First-principles data

r2SCAN run on Ga transport along the Σ7 symmetric tilt grain boundary of fcc Al (boundary plane (321), tilt axis [-111]) (remark: this method missed its lab check; may depend on the cell's width) finished: diffusion barrier of the Ga interstitial or interstitialcy along [-111] = 0.86 eV, diffusion barrier of the Ga interstitial or interstitialcy along [1-45] = 0.86 eV